DFT results

amorphous InGaZnO4 cooled from the melt at 270 K/ps, O atom (bonded to 1 Ga and 3 Zn; to 1 Ga and 2 Zn without the defect; 2.46 Å from the defect) at interstitial H (charge -1; as H on metal; nearest metals Zn at 1.7 Å, Zn at 1.7 Å, Zn at 2.4 Å, Zn at 2.5 Å and Zn at 3.0 Å)
functional: r²SCAN
remark: such values missed their lab check; a learned potential made the glass; usually not the lowest form at this charge
quadrupole coupling C_Q of ¹⁷O: -3.61 MHz
field-gradient asymmetry η: 0.66

substitutional Hf at a site 2.1 Å below the Ru(0001) surface
functional: RPBE on rescaled rev-vdW-DF2 geometries
remark: the same calculation in rev-vdW-DF2 missed its lab check on pure metals
substitution energy (Hf taken from solid Hf, Ru returned to solid Ru): -0.96 eV
segregation energy (from the like site 4.2 Å deep, negative if this site is favored): -0.46 eV